DFT results

At the r2SCAN level, HfPt₈Cu₂ in #12 shows a shortest Pt–Cu bond length of 2.69 Å and a shortest Hf–Pt bond length of 2.77 Å.